Computed values

DFT (r2SCAN) predicts that an O atom (bonded to 1 In, 1 Ga and 2 Zn; 2.70 Å from the defect) at interstitial H (charge -1; as H on metal; nearest metals Zn at 1.7 Å, Ga at 1.7 Å, Zn at 2.7 Å, Ga at 3.2 Å and Ga at 3.2 Å) in amorphous InGaZnO4 (a-InGaZnO4) (remark: not checked against measurements; a learned potential made the glass; usually not the lowest form at this charge; without the cell's charged background, about 0.2 eV higher per unit of positive charge; with the core hole its sign may differ) has an initial-state contribution to the O 1s binding energy shift from the average over O atoms in the defect-free film of 0.51 eV and an initial-state contribution to the O 1s binding energy shift, referenced to the same atom with no defect present of -0.04 eV.